Relaxed structures from a DFT study of interstitial O near the interface of SiO2 on Si(111)

They can include metastable forms and reference structures, such as a clean host or a free molecule. Learned potentials proposed many of the starting structures, and made any amorphous part.

A periodic cell (H6O86Si182, charge -1, net moment 1 μB), relaxed in r2SCAN:
274
Lattice="11.5491 0 0 0 13.3358 0 -0.2515 0.7446 30.4363" pbc="T T T"
Si 9.539 3.64 0.558
Si 9.571 10.271 0.644
Si 5.598 10.358 0.642
Si 7.643 0.202 0.681
Si 11.436 0.284 0.707
Si 0.025 6.927 0.7
Si 3.749 6.941 0.713
Si 1.844 10.287 0.712
Si 3.772 0.384 0.812
Si 1.93 3.445 0.761
Si 5.664 3.607 0.816
Si 7.607 6.874 0.824
Si 7.576 9.185 1.331
Si 7.643 2.474 1.386
Si 11.437 2.509 1.459
Si 1.884 5.728 1.457
Si 9.605 5.828 1.459
Si 3.752 9.164 1.491
Si 11.479 9.153 1.473
Si 1.842 12.521 1.456
Si 5.682 12.53 1.499
Si 9.555 12.464 1.508
Si 5.655 5.828 1.565
Si 3.812 2.508 1.756
Si 7.615 9.166 3.739
Si 7.648 2.476 3.777
Si 11.466 2.492 3.829
Si 1.87 5.777 3.826
Si 9.587 5.811 3.818
Si 11.476 9.146 3.827
Si 3.778 9.155 3.842
Si 1.848 12.497 3.823
Si 5.686 5.825 3.897
Si 5.699 12.499 3.851
Si 9.558 12.473 3.852
Si 3.794 2.491 4.043
Si 9.551 1.367 4.617
Si 7.644 4.702 4.587
Si 11.487 4.701 4.637
Si 1.852 8.016 4.598
Si 9.533 8.046 4.584
Si 5.712 8.061 4.619
Si 3.769 11.383 4.623
Si 7.623 11.364 4.609
Si 11.484 11.367 4.623
Si 1.826 1.365 4.662
Si 5.747 1.368 4.67
Si 3.777 4.726 4.717
Si 7.649 4.704 6.949
Si 1.841 1.357 7.017
Si 5.738 1.36 7.014
Si 9.557 1.364 6.976
Si -0.058 4.701 6.987
Si 3.788 4.712 7.045
Si 1.862 8.019 6.959
Si 5.72 8.047 6.977
Si 9.551 8.036 6.96
Si 3.784 11.375 6.979
Si 7.639 11.362 6.973
Si 11.485 11.364 6.974
Si 9.559 3.589 7.75
Si 1.858 10.244 7.737
Si 7.649 0.241 7.789
Si 11.464 0.24 7.789
Si 3.789 0.259 7.783
Si 1.854 3.587 7.787
Si 5.735 3.593 7.761
Si 3.792 6.938 7.781
Si 7.633 6.921 7.767
Si 11.481 6.925 7.763
Si 5.71 10.264 7.766
Si 9.562 10.254 7.766
Si 3.796 0.254 10.149
Si 1.863 3.585 10.133
Si 5.749 3.588 10.107
Si 9.566 3.588 10.098
Si -0.053 6.918 10.129
Si 3.801 6.92 10.132
Si 7.639 6.918 10.136
Si 1.864 10.237 10.084
Si 5.722 10.256 10.118
Si 9.575 10.256 10.13
Si -0.082 13.57 10.146
Si 7.647 13.58 10.144
Si -0.075 2.47 10.891
Si 3.815 2.506 10.885
Si 7.663 2.474 10.919
Si 1.879 5.805 10.924
Si 5.714 5.79 10.928
Si 9.566 5.802 10.904
Si -0.047 9.139 10.918
Si 3.788 9.146 10.885
Si 7.649 9.152 10.908
Si 1.857 12.447 10.882
Si 5.723 12.464 10.932
Si 9.543 12.465 10.968
Si -0.067 2.466 13.234
Si 3.836 2.527 13.228
Si 3.787 9.14 13.227
Si 1.854 12.429 13.228
Si 7.682 2.481 13.278
Si 1.899 5.793 13.288
Si 5.715 5.769 13.293
Si 9.577 5.794 13.257
Si -0.033 9.133 13.279
Si 7.666 9.154 13.264
Si 5.73 12.451 13.293
Si 9.519 12.467 13.341
Si 1.908 1.356 13.841
Si 5.726 8.021 13.946
Si 5.736 1.37 13.986
Si -0.04 4.683 14.029
Si 9.585 8.017 14.029
Si 3.786 11.342 14.044
Si 9.587 1.368 14.129
Si 7.663 4.698 14.097
Si 1.904 8.012 14.076
Si -0.094 11.359 14.07
Si 3.794 4.704 14.206
Si 7.612 11.327 14.205
Si 1.949 1.329 16.122
Si 5.729 1.369 16.305
Si 5.723 8.019 16.255
Si -0.02 4.686 16.371
Si 1.948 7.994 16.439
Si 9.612 7.979 16.367
Si 3.763 11.321 16.393
Si 11.405 11.352 16.426
Si 9.602 1.386 16.517
Si 7.647 4.721 16.462
Si 7.583 11.29 16.633
Si 3.797 4.681 16.655
Si 3.822 13.571 17.04
Si 1.793 10.242 17.117
Si 0.093 13.613 17.067
Si 1.823 3.432 17.157
Si 0.002 6.895 17.173
Si 7.658 6.984 17.245
Si 7.606 13.61 17.174
Si 5.783 3.532 17.255
Si 9.623 3.661 17.275
Si 3.948 6.978 17.349
Si 5.588 10.11 17.298
Si 9.549 10.121 17.303
H 3.784 13.65 18.519
O 0.584 13.773 18.633
O 1.533 2.985 18.725
O 7.253 7.394 18.702
O 1.603 10.271 18.737
O 7.373 0.506 18.782
O 5.92 3.369 18.86
O 9.798 3.832 18.904
O 4.229 7.327 18.944
O 5.188 9.815 18.878
O 9.621 9.799 18.925
Si 0.038 6.783 19.526
Si 1.185 1.633 19.561
O 8.04 11.586 19.835
Si 4.562 8.655 19.865
H 1.049 5.788 19.951
O 10.1 6.243 19.999
O 7.739 4.816 20.137
O 0.511 8.251 20.099
Si 8.037 13.185 20.101
Si 9.35 4.787 20.166
Si 1.582 9.487 20.151
O 9.562 13.705 20.212
O 2.493 1.09 20.312
Si 6.451 3.808 20.34
Si 8.921 10.316 20.304
O 3.104 9.059 20.457
O 0.046 1.932 20.654
O 5.182 4.661 20.951
O 7.994 9.261 21.078
O 6.885 2.56 21.216
O 5.509 8.521 21.173
O 1.128 10.581 21.241
Si 10.592 0.863 21.347
O 10.063 10.745 21.349
O 7.269 13.475 21.441
O 4.734 1.463 21.497
O 9.876 4.184 21.56
Si 3.172 1.506 21.722
O -0.124 12.909 21.86
Si -0.116 11.297 21.972
O 2.675 3.015 22.124
Si 6.71 9.183 22.064
Si 6.219 1.177 22.163
O 9.886 1.707 22.541
Si 5.094 5.215 22.461
O 1.464 7.139 22.576
O 6.55 5.891 22.688
O 6.339 10.64 22.65
Si 10.273 3.269 22.819
O 3.898 6.282 22.774
O 2.614 13.851 22.89
H 0.736 7.626 22.968
O 0.292 3.31 23.103
O 5.587 13.161 23.097
O 7.083 8.29 23.385
Si 1.84 3.421 23.456
O 4.984 4 23.526
O -0.024 10.882 23.522
O 6.673 1.925 23.569
Si 2.494 6.399 23.589
Si 6.028 11.802 23.755
Si 6.983 6.785 23.95
O 2.092 4.901 23.981
O 9.613 3.863 24.159
Si 2.209 0.81 24.432
Si 6.013 3.098 24.391
O 8.391 6.233 24.574
O 2.254 2.41 24.656
O 4.816 11.28 24.72
O 0.68 13.692 24.672
O 7.306 11.932 24.801
Si 0.725 10.643 24.922
O 2.296 10.975 24.896
H 9.803 13.12 24.871
O 7.194 3.987 25.038
O 5.779 6.577 25.045
O 2.401 7.162 25.034
Si 8.625 4.698 25.096
O 0.62 9.072 25.253
O 3.21 13.367 25.43
Si 3.536 11.784 25.537
O 5.131 2.58 25.646
Si 11.059 13.097 25.615
O -0.006 11.587 26.015
Si 1.482 7.984 26.076
Si 7.487 12.078 26.391
O 9.171 4.694 26.629
Si 5.715 6.258 26.629
O 0.33 7.199 26.936
O 8.893 11.396 26.874
O 7.418 13.627 26.869
O 10.89 13.969 26.962
Si 5.105 3.222 27.115
O 5.729 4.717 27.106
O 7.039 7.007 27.144
O 3.746 11.476 27.127
O 2.464 8.642 27.189
O 6.346 11.288 27.201
O 4.361 6.847 27.256
O 3.609 3.312 27.687
O 10.591 9.438 27.745
O 8.498 2.449 27.812
O 10.955 3.154 27.848
O 1.543 1.72 27.928
Si 9.449 3.737 27.899
Si 7.322 1.389 28.042
Si 10.892 7.858 28.043
Si 3.76 8.125 28.007
O 4.885 9.274 28.041
Si 9.261 10.335 28.034
Si 5.004 10.882 27.952
Si -0.059 1.639 28.051
O 5.944 2.228 28.077
O 9.463 7.105 28.096
O 8.032 9.278 28.183
Si 7.954 7.665 28.259
Si 2.64 2.588 28.729
O 9.24 4.468 29.34
O 9.433 11.126 29.438
O 11.068 1.061 29.505
O 0.009 7.698 29.506
O 3.372 7.702 29.512
O 5.072 11.414 29.48
O 7.467 14.023 29.491
O 3.464 1.528 29.648
O 1.913 3.755 29.614
O 7.264 7.274 29.655
H 1.605 11.008 29.656
H 5.236 4.385 29.776

A periodic cell (H6O86Si182), relaxed in r2SCAN:
274
Lattice="11.5491 0 0 0 13.3358 0 -0.2515 0.7446 30.4363" pbc="T T T"
Si 7.606 0.192 0.641
Si 9.536 3.616 0.557
Si 11.434 0.273 0.682
Si 1.949 3.441 0.735
Si 0.026 6.888 0.725
Si 3.75 6.921 0.73
Si 1.85 10.261 0.71
Si 5.605 10.326 0.685
Si 9.586 10.252 0.664
Si 3.775 0.377 0.768
Si 5.668 3.585 0.807
Si 7.611 6.839 0.833
Si 7.588 9.152 1.332
Si 7.641 2.451 1.387
Si 11.452 2.496 1.433
Si 1.844 12.507 1.423
Si 1.892 5.707 1.479
Si 9.604 5.796 1.478
Si 3.751 9.141 1.512
Si 11.488 9.124 1.48
Si 5.668 12.514 1.5
Si 9.537 12.462 1.469
Si 5.654 5.802 1.57
Si 3.813 2.486 1.743
Si 7.615 9.133 3.736
Si 7.642 2.454 3.78
Si 11.469 2.475 3.811
Si 1.87 5.756 3.843
Si 9.583 5.785 3.833
Si 11.475 9.121 3.834
Si 1.845 12.478 3.801
Si 9.546 12.461 3.825
Si 5.682 5.801 3.902
Si 3.772 9.132 3.859
Si 5.688 12.48 3.854
Si 3.788 2.468 4.033
Si 9.552 1.35 4.606
Si 7.638 4.679 4.595
Si 11.486 4.676 4.642
Si 1.848 7.996 4.611
Si 5.71 8.037 4.625
Si 9.531 8.021 4.59
Si 7.617 11.335 4.586
Si 3.757 11.363 4.629
Si 11.475 11.352 4.605
Si 1.821 1.342 4.652
Si 5.739 1.349 4.67
Si 3.775 4.7 4.72
Si 7.629 11.32 6.946
Si 1.833 1.334 7.011
Si 5.727 1.338 7.013
Si 9.553 1.344 6.969
Si 3.78 4.689 7.047
Si 7.64 4.684 6.958
Si 11.486 4.678 6.991
Si 1.854 8.001 6.97
Si 5.713 8.025 6.986
Si 9.544 8.012 6.965
Si 11.473 11.345 6.967
Si 3.769 11.351 6.992
Si 7.641 0.195 7.742
Si 3.779 0.237 7.785
Si 11.455 0.219 7.786
Si 1.848 3.562 7.787
Si 5.724 3.573 7.765
Si 9.553 3.571 7.753
Si 3.783 6.915 7.784
Si 7.625 6.902 7.778
Si 11.474 6.904 7.763
Si 1.838 10.222 7.758
Si 5.702 10.242 7.773
Si 9.552 10.23 7.765
Si 1.854 3.564 10.134
Si 5.735 3.57 10.11
Si 9.554 3.574 10.104
Si -0.062 6.901 10.127
Si 3.788 6.899 10.134
Si 1.835 10.211 10.116
Si 5.707 10.233 10.135
Si 9.559 10.227 10.136
Si 7.634 13.509 10.083
Si 11.453 13.551 10.146
Si 7.628 6.904 10.151
Si 3.782 13.57 10.152
Si 7.648 2.389 10.818
Si -0.088 2.454 10.887
Si 3.804 2.485 10.889
Si 1.864 5.785 10.921
Si 5.7 5.779 10.942
Si 9.563 5.8 10.916
Si 3.771 9.122 10.897
Si 7.636 9.133 10.939
Si 1.841 12.431 10.889
Si 5.707 12.446 10.936
Si -0.085 9.107 10.957
Si 9.53 12.437 10.96
Si 7.669 2.315 13.14
Si -0.077 2.458 13.229
Si 3.821 2.513 13.236
Si 3.781 9.104 13.242
Si 1.838 12.411 13.235
Si 5.719 5.743 13.312
Si 1.879 5.782 13.285
Si 9.566 5.79 13.274
Si -0.1 9.088 13.34
Si 7.648 9.145 13.309
Si 5.702 12.443 13.308
Si 9.514 12.437 13.338
Si 1.89 1.345 13.843
Si 7.675 4.508 13.828
Si 5.71 1.356 14.017
Si -0.057 4.673 14.039
Si 5.721 8.008 14.003
Si 3.767 11.317 14.041
Si 9.587 1.333 14.103
Si 1.871 7.999 14.066
Si -0.109 11.333 14.074
Si 3.774 4.7 14.191
Si 9.507 7.992 14.19
Si 7.59 11.334 14.216
Si 1.929 1.412 16.124
Si 7.712 4.344 16.122
O 7.667 5.973 16.27
Si 5.612 8.206 16.318
Si 5.695 1.375 16.366
Si -0.043 4.719 16.389
Si 1.869 8.018 16.421
Si -0.135 11.41 16.432
Si 3.684 11.384 16.389
Si 9.626 1.356 16.499
Si 3.789 4.758 16.637
Si 9.533 8.098 16.596
Si 7.54 11.354 16.65
Si 3.757 13.607 17.037
Si 1.754 10.255 17.117
Si 0.109 13.647 17.067
Si 1.819 3.504 17.17
Si 5.776 3.591 17.159
Si -0.055 6.934 17.199
Si 7.608 13.655 17.184
Si 9.64 3.594 17.25
Si 3.853 7.082 17.339
Si 7.428 7.179 17.314
Si 5.494 10.271 17.334
Si 9.541 10.286 17.353
H 3.728 13.644 18.518
O 0.554 0.48 18.658
O 1.535 3.022 18.743
O 6.148 3.92 18.744
O 6.917 6.528 18.742
O 7.438 0.582 18.808
O 1.641 10.279 18.75
O 9.715 3.872 18.889
O 4.117 7.47 18.948
O 5.194 9.906 18.942
O 9.607 10.039 19.001
Si 0.164 6.809 19.521
Si 1.204 1.66 19.561
Si 6.558 5.207 19.646
H 1.205 5.825 19.901
Si 4.509 8.756 19.895
O 10.245 6.257 20.039
O 0.58 8.27 20.146
O 7.949 11.707 20.087
Si 9.512 4.807 20.211
Si 1.587 9.551 20.183
Si 8.034 13.315 20.168
O 2.544 1.119 20.282
Si 8.895 10.434 20.399
O 9.556 13.798 20.361
O 7.92 4.916 20.46
O 3.113 9.195 20.584
O 0.131 1.94 20.731
O 5.301 5.396 20.662
O 7.978 9.266 21.033
O 5.524 8.507 21.156
O 1.065 10.643 21.239
Si 10.653 0.916 21.45
O 7.213 13.834 21.421
O 10.121 4.161 21.54
O 9.997 10.795 21.504
O 4.775 1.424 21.553
Si 3.177 1.49 21.713
Si 6.714 9.184 22.049
O -0.118 12.933 21.953
Si -0.138 11.322 22.052
O 2.72 2.986 22.151
Si 5.185 5.536 22.271
Si 6.038 0.909 22.405
O 1.374 6.818 22.599
O 6.314 10.657 22.592
O 10.029 1.789 22.671
O 6.636 6.122 22.663
O 3.933 6.466 22.747
Si 10.433 3.357 22.891
O 2.663 13.796 22.862
H 0.588 7.221 22.975
O 5.116 4.13 23.068
O 0.427 3.462 23.265
O 5.582 13.011 23.313
O 6.616 2.04 23.385
O 7.11 8.43 23.449
Si 1.993 3.412 23.542
Si 2.554 6.361 23.615
O -0.004 10.876 23.585
Si 6.046 11.589 23.882
Si 7.024 6.912 24.003
Si 5.988 3.302 24.144
O 9.686 4.022 24.144
O 2.464 4.829 24.094
Si 2.274 0.723 24.422
O 8.423 6.349 24.625
O 2.347 2.314 24.675
O 0.753 13.617 24.68
O 7.209 4.096 24.811
O 4.827 11.065 24.797
O 7.345 11.757 24.849
H 9.866 13.067 24.863
O 5.791 6.631 25.041
O 2.387 7.183 25.009
Si 0.722 10.602 24.988
O 2.305 10.886 24.95
Si 8.636 4.785 25.071
O 0.575 9.038 25.311
O 5.016 2.864 25.357
O 3.309 13.26 25.371
Si 3.552 11.672 25.586
Si 11.107 13.073 25.632
Si 1.476 7.955 26.097
O 0.032 11.574 26.081
Si 7.549 11.982 26.443
O 9.077 4.675 26.623
Si 5.727 6.277 26.628
O 7.527 13.55 26.826
O 10.918 0.665 26.93
Si 5.082 3.258 26.924
O 8.949 11.299 26.891
O 5.789 4.715 27.032
O 0.355 7.13 26.955
O 7.038 7.038 27.145
O 2.472 8.614 27.194
O 3.77 11.442 27.176
O 4.356 6.81 27.262
O 6.374 11.258 27.256
O 3.623 3.315 27.587
O 5.913 2.129 27.716
O 8.479 2.425 27.809
O 10.928 3.174 27.807
O 10.639 9.371 27.793
O 1.552 1.767 27.907
Si 9.412 3.727 27.894
Si 7.302 1.354 27.951
Si -0.049 1.673 28.034
Si 3.762 8.091 28.023
O 4.904 9.227 28.039
Si 5.028 10.835 28
O 9.472 7.049 28.079
Si 10.913 7.782 28.069
Si 9.318 10.273 28.085
Si 7.974 7.625 28.286
O 8.076 9.238 28.254
Si 2.679 2.622 28.686
O 9.21 4.449 29.334
O 7.312 0.721 29.436
O 11.072 1.081 29.475
O 0.017 7.6 29.528
O 3.373 7.678 29.523
O 9.479 11.11 29.455
O 5.078 11.363 29.516
O 3.506 1.56 29.603
O 1.975 3.797 29.576
O 7.279 7.204 29.666
H 1.615 10.956 29.653
H 5.253 4.346 29.762

A periodic cell (H6O86Si182, charge -2), relaxed in r2SCAN:
274
Lattice="11.5491 0 0 0 13.3358 0 -0.2515 0.7446 30.4363" pbc="T T T"
Si 9.57 3.619 0.578
Si 7.653 0.174 0.685
Si 11.458 0.265 0.703
Si 1.964 3.424 0.735
Si 0.04 6.903 0.672
Si 3.761 6.923 0.668
Si 9.586 10.236 0.677
Si 1.86 10.265 0.723
Si 5.591 10.321 0.733
Si 3.802 0.364 0.804
Si 5.685 3.59 0.803
Si 7.629 6.849 0.808
Si 7.661 2.453 1.381
Si 1.903 5.709 1.431
Si 7.588 9.155 1.354
Si 1.866 12.505 1.45
Si 11.472 2.489 1.455
Si 5.667 5.815 1.541
Si 9.624 5.813 1.46
Si 3.745 9.121 1.531
Si 11.499 9.122 1.483
Si 9.573 12.445 1.503
Si 5.698 12.514 1.53
Si 3.835 2.49 1.748
Si 7.658 2.47 3.775
Si 11.484 2.487 3.825
Si 1.882 5.772 3.81
Si 9.598 5.81 3.818
Si 11.488 9.133 3.837
Si 7.622 9.154 3.757
Si 1.86 12.491 3.818
Si 9.568 12.469 3.848
Si 5.693 5.821 3.879
Si 3.775 9.135 3.872
Si 5.708 12.498 3.875
Si 3.805 2.486 4.037
Si 9.563 1.365 4.613
Si 7.651 4.7 4.58
Si 11.499 4.699 4.631
Si 1.852 8 4.619
Si 5.719 8.048 4.629
Si 9.542 8.04 4.597
Si 3.775 11.374 4.629
Si 7.634 11.36 4.616
Si 11.493 11.363 4.619
Si 1.839 1.36 4.662
Si 5.757 1.37 4.68
Si 3.787 4.723 4.709
Si 7.652 4.712 6.945
Si 1.845 1.362 7.015
Si 5.742 1.37 7.021
Si 9.563 1.373 6.974
Si -0.053 4.711 6.981
Si 3.792 4.719 7.04
Si 1.863 8.02 6.975
Si 5.724 8.047 6.984
Si 9.555 8.043 6.97
Si 3.785 11.378 6.984
Si 7.644 11.368 6.977
Si 11.488 11.371 6.972
Si 9.564 3.601 7.748
Si 1.856 10.251 7.742
Si 11.467 0.248 7.79
Si 3.791 0.265 7.783
Si 7.654 0.251 7.791
Si 1.856 3.595 7.781
Si 5.739 3.605 7.766
Si 3.796 6.942 7.79
Si 7.638 6.927 7.777
Si 11.481 6.931 7.774
Si 5.714 10.268 7.765
Si 9.566 10.263 7.774
Si 3.792 0.272 10.146
Si 7.646 0.264 10.145
Si 11.462 0.253 10.148
Si 1.858 3.604 10.126
Si 5.749 3.61 10.113
Si 9.567 3.614 10.098
Si -0.056 6.939 10.137
Si 3.804 6.936 10.139
Si 7.64 6.937 10.145
Si 1.856 10.255 10.088
Si 5.719 10.268 10.116
Si 9.571 10.274 10.138
Si -0.08 2.491 10.893
Si 3.807 2.526 10.874
Si 7.666 2.496 10.919
Si 1.876 5.824 10.92
Si 5.718 5.811 10.943
Si 9.567 5.826 10.919
Si -0.055 9.161 10.931
Si 3.779 9.167 10.884
Si 7.645 9.172 10.92
Si 1.852 12.468 10.883
Si 5.718 12.478 10.92
Si 9.538 12.485 10.974
Si -0.079 2.497 13.238
Si 3.821 2.557 13.214
Si 3.779 9.166 13.222
Si 1.843 12.46 13.229
Si 7.683 2.52 13.278
Si 1.894 5.823 13.279
Si 5.724 5.807 13.308
Si 9.575 5.839 13.274
Si -0.054 9.164 13.296
Si 7.65 9.182 13.278
Si 5.716 12.475 13.275
Si 9.506 12.496 13.347
Si 1.894 1.387 13.842
Si 5.725 1.398 13.936
Si -0.043 4.716 14.031
Si 5.703 8.06 13.961
Si 3.772 11.37 14.038
Si 9.577 1.394 14.137
Si 7.672 4.733 14.115
Si 1.887 8.042 14.064
Si 9.565 8.059 14.073
Si -0.104 11.396 14.075
Si 3.79 4.736 14.182
Si 7.589 11.362 14.207
Si 1.942 1.373 16.127
Si 5.736 1.404 16.241
Si 5.763 8.033 16.268
Si -0.014 4.729 16.375
Si 1.933 8.018 16.424
Si 9.56 8.03 16.423
Si 3.745 11.358 16.391
Si 11.392 11.399 16.434
Si 9.604 1.404 16.53
Si 7.697 4.789 16.481
Si 3.809 4.725 16.619
Si 7.538 11.343 16.635
Si 3.827 13.616 16.998
Si 1.836 3.484 17.14
Si 1.766 10.265 17.086
Si 0.088 13.655 17.084
Si 5.803 3.576 17.153
Si -0.033 6.955 17.151
Si 7.579 13.652 17.175
Si 9.638 3.672 17.264
Si 3.926 7.024 17.297
Si 7.602 7.036 17.326
Si 5.545 10.132 17.279
Si 9.501 10.212 17.302
H 3.812 13.704 18.478
O 0.561 0.51 18.666
O 7.235 0.695 18.719
O 1.577 3.032 18.722
O 1.591 10.264 18.714
O 5.902 3.42 18.764
O 7.365 7.311 18.842
O 9.899 3.829 18.895
O 4.168 7.346 18.915
O 5.142 9.835 18.869
O 9.533 10.036 18.937
Si 0.063 6.794 19.493
Si 1.218 1.694 19.566
Si 4.52 8.662 19.834
O 8.228 12.103 19.797
H 1.109 5.808 19.853
O 10.163 6.219 20.033
O 7.816 4.705 20.141
O 0.52 8.247 20.129
Si 1.558 9.509 20.136
Si 6.64 3.562 20.199
Si 9.426 4.758 20.16
Si 7.848 13.787 20.225
O 2.556 1.157 20.302
Si 8.828 10.707 20.257
O 9.427 0.849 20.407
O 3.082 9.095 20.477
O 0.165 2.006 20.739
O 7.243 2.16 20.681
O 7.769 9.685 20.938
O 5.408 4.208 21.094
O 5.476 8.469 21.136
O 1.069 10.621 21.201
Si 10.629 1.008 21.427
O 9.983 10.795 21.396
O 4.765 1.279 21.616
O 9.919 4.178 21.587
O 7.084 13.241 21.581
Si 3.185 1.468 21.748
O -0.176 12.953 21.799
Si -0.172 11.341 21.936
Si 6.67 9.182 21.979
O 2.842 2.984 22.237
Si 6.014 0.699 22.454
Si 5.223 5.026 22.461
O 1.53 6.755 22.486
O 6.639 5.78 22.66
O 4 6.104 22.686
O 10.163 1.812 22.769
H 0.753 7.223 22.797
O 6.12 10.445 22.843
Si 10.467 3.405 22.876
O 2.569 13.803 22.881
O 0.489 3.615 23.053
O 7.259 8.204 23.167
O 5.381 12.906 23.433
O 6.647 1.802 23.454
Si 1.987 3.424 23.548
O -0.025 10.933 23.494
Si 2.63 6.269 23.57
O 5.093 3.959 23.675
Si 7.048 6.765 23.855
Si 5.909 11.513 24.008
O 9.863 4.022 24.236
O 2.414 4.811 24.216
Si 2.174 0.719 24.432
Si 6.122 2.968 24.403
O 8.382 6.191 24.608
O 2.206 2.31 24.705
O 0.657 13.582 24.668
O 2.43 7.212 24.908
Si 0.64 10.613 24.91
O 7.235 11.767 24.937
H 9.741 13.144 24.905
O 7.403 3.757 24.968
O 5.822 6.681 24.954
O 2.214 10.929 25.01
O 4.74 11.03 25.018
Si 8.709 4.675 25.117
O 0.557 9.03 25.197
O 3.195 13.285 25.426
Si 11.009 13.061 25.621
O 5.278 2.403 25.666
Si 3.441 11.707 25.687
Si 1.489 7.969 25.987
O -0.128 11.527 26.007
Si 5.722 6.28 26.521
Si 7.455 12.072 26.506
O 9.161 4.668 26.679
O 5.71 4.705 26.878
O 0.363 7.176 26.89
O 7.424 13.657 26.856
O 8.87 11.413 26.961
O 10.924 13.955 26.962
Si 5.159 3.194 27.064
O 7.042 6.96 27.128
O 2.472 8.626 27.108
O 4.377 6.851 27.187
O 3.642 11.516 27.294
O 6.298 11.396 27.384
O 3.661 3.255 27.633
O 10.601 9.411 27.721
O 11.019 3.152 27.841
O 1.587 1.687 27.928
O 8.606 2.383 27.882
Si 9.505 3.713 27.93
Si 3.761 8.12 27.948
Si -0.017 1.625 28.048
O 9.484 7.077 28.04
Si 10.916 7.828 28
O 4.874 9.282 27.991
Si 4.94 10.895 28.047
Si 7.363 1.396 28.062
O 6.045 2.329 28.105
O 8.037 9.24 28.139
Si 9.272 10.294 28.053
Si 7.972 7.625 28.226
Si 2.697 2.561 28.708
O 9.296 4.457 29.359
O 11.1 1.051 29.499
O 0.016 7.668 29.472
O 3.382 7.702 29.461
O 9.456 11.046 29.47
O 7.438 13.98 29.491
O 3.526 1.511 29.634
O 1.981 3.739 29.586
O 7.306 7.249 29.637
O 4.976 11.347 29.588
H 1.629 10.97 29.667
H 5.252 4.37 29.763
